## (-111) facet of monoclinic HfO2 bearing 2.3 terminal and 2.3 bridging hydroxyl (OH) groups per square nanometer, reaction Mo(CO)6 → MoC6O6* (in which the surface's O-H bond parts), 1.31 nm² supercell, gas pressure 10 Pa
transition-state theory on r2SCAN+rVV10 results
remark: this method missed its lab check on sticking probabilities
Arrhenius activation energy of the reaction from the adsorbed state (250 °C): 0.54 eV
log10 of the prefactor of the reaction from the adsorbed state in s⁻¹ (250 °C): 11.7
log10 of the rate constant of the reaction from the adsorbed state in s⁻¹ (250 °C): 6.5
log10 of the reverse rate constant in s⁻¹ (250 °C): 5.6
log10 of the forward rate per site in s⁻¹, ignoring the reverse reaction (250 °C): 1.0

## a-SiO2 with an OH site density of 4.1 sites/nm², reaction O-H* + Co(iPr-amd)2 → O-Co(iPr-amd)* + HiPr-amd (Co(iPr-amd)2 = bis(N,N'-diisopropylacetamidinato)cobalt), 1.45 nm² supercell, gas pressure 10 Pa
transition-state theory on r2SCAN+rVV10 results
remark: this method missed its lab check on sticking probabilities; from a constrained structure, not a true saddle; one patch of a glass that a learned potential made; the slab has a lower form; with estimated vibrations
Arrhenius activation energy of the reaction from the adsorbed state (250 °C): 0.50 eV
log10 of the prefactor of the reaction from the adsorbed state in s⁻¹ (250 °C): 9.3
log10 of the rate constant of the reaction from the adsorbed state in s⁻¹ (250 °C): 4.5
log10 of the reaction probability per collision (250 °C): -3.1

## clean TiN (100) facet, reaction Mo(CO)6 → Mo(CO)5* + CO* at a full inhibitor layer of 3-hexyne (bound by hexyne → C6H9* + ½ H2; 2.8 per nm²), 1.78 nm² supercell, gas pressure 10 Pa
transition-state theory on r2SCAN+rVV10 results
remark: not checked against measurements; from a constrained structure, not a true saddle; its electronic state is in doubt; with estimated vibrations
Arrhenius activation energy of the reaction from the adsorbed state (250 °C): 1.10 eV
log10 of the prefactor of the reaction from the adsorbed state in s⁻¹ (250 °C): 10.6
log10 of the rate constant of the reaction from the adsorbed state in s⁻¹ (250 °C): 0.0
log10 of the reverse rate constant in s⁻¹ (250 °C): 8.8
log10 of the forward rate per site in s⁻¹, ignoring the reverse reaction (250 °C): -8.1